r²SCAN+rVV10 gives Cu3TaTe4 (P-43m) (temperature: 300) a lattice thermal conductivity in its best direction at 300 K by the Boltzmann equation in r2SCAN of 5.06 W/(m K), a mean lattice thermal conductivity with one isotope of each element at 300 K by the Boltzmann equation in r2SCAN of 5.13 W/(m K), a share of the heat-carrying phonons' scattering that is by four-phonon collisions at 300 K by the Boltzmann equation in r2SCAN of 8.3 %, a free path beyond which half of the heat is carried at 300 K by the Boltzmann equation in r2SCAN of 85.4 nm, a lattice thermal conductivity along a at 300 K by the Boltzmann equation in r2SCAN of 5.06 W/(m K) and a lattice thermal conductivity along b at 300 K by the Boltzmann equation in r2SCAN of 5.06 W/(m K). DFT-r2SCAN gives Zn4CdO5 (I-4) a calculated least direct gap of 0.78 eV. DFT-r2SCAN gives Ga5Pt (I4/mcm) a shear modulus of 54 GPa and a Young's modulus of 138 GPa. Boltzmann equation in PET-MAD, on a structure that the potential relaxed and DFT didn't gives Au13Pt3Co7Mg3O26 (R3) (temperature: 300, grain: 50) a share of the heat-carrying phonons' scattering that is by four-phonon collisions at 300 K by the Boltzmann equation in a learned potential of 7.2 %, a free path beyond which half of the heat is carried at 300 K by the Boltzmann equation in a learned potential of 125.5 nm, a lattice thermal conductivity along a at 300 K by the Boltzmann equation in a learned potential of 12.19 W/(m K), a lattice thermal conductivity along b at 300 K by the Boltzmann equation in a learned potential of 12.19 W/(m K), a lattice thermal conductivity along c at 300 K by the Boltzmann equation in a learned potential of 17.95 W/(m K) and a mean lattice thermal conductivity in grains of 50 nm at 300 K by the Boltzmann equation in a learned potential of 5.12 W/(m K).